Calculated properties

r²SCAN+SOC run on TaMo [Fd3̄m, cubic] (remark: doubtful) finished: Fermi-surface average of v_F = 6.574 10⁵ m/s